CaPbO2 (space group Pmmn); derived from HSE06, and from the study of self-trapping (r2SCAN+rVV10, with the carrier's self-interaction removed), with any spin-orbit correction; calculated band gap, with any spin-orbit shift, less the depth of the self-trapped hole's level 0.69 eV
BaSi (space group Cmcm); r²SCAN; shear modulus 21 GPa; Young's modulus 53 GPa
Rb3(O2)2F (space group Immm); r²SCAN; volume 20.7 Å³/atom
Ag3SbSe4 (space group I-42m), neutral missing silver atom, Ag-rich; r2SCAN+rVV10; formation energy 0.58 eV